| crystal | space group | system | method | remark | result |
|---|---|---|---|---|---|
| wurtzite BeO | - | Mg_Be | r²SCAN | may be far off, from a poor partition | Bader charge of the Mg atom in charge state 0 1.73 e; Bader charge of the Mg atom in charge state -2 1.71 e |
| 3R-MoS2 | R3m | Mg_Mo | r2SCAN+rVV10 | - | Bader charge of the Mg atom in charge state 0 1.69 e; Bader charge of the Mg atom in charge state -1 1.69 e; Bader charge of the Mg atom in charge state -2 1.69 e |
| (10-14) MgCl2 | - | top Mg atom (originally bonded to 5 Cl) carrying 1 PMe3, A = 1.56 nm² per surface cell | r2SCAN+rVV10 | - | q_Bader(Mg) 1.72 e; combined Bader charge of the ligands 0.04 e; outward shift of the Mg atom 0.32 Å; shortest Mg–surface bond length 2.44 Å; number of remaining Mg–surface bonds 5 |
| B3 AlSb | - | Mg_i | r2SCAN+rVV10 | the guest may have taken a host atom's site | Bader charge of the Mg atom in charge state 0 1.53 e |
| clean (100) surface of MgO | - | top Mg atom (originally bonded to 5 O) carrying 1 tfac (the surface has 1 H on its O atoms; tfac = trifluoroacetylacetonate), A = 1.41 nm² per surface cell | r2SCAN+rVV10 | - | q_Bader(Mg) 1.76 e; combined Bader charge of the ligands -0.98 e; outward shift of the Mg atom 0.14 Å; shortest Mg–surface bond length 2.03 Å; number of remaining Mg–surface bonds 5 |
| α-Si3N4 | P31c | Mg on Si's site, on the 6c site with 4 N neighbours at a mean 1.73 Å | r²SCAN | - | Bader charge of the Mg atom in charge state -2 1.70 e |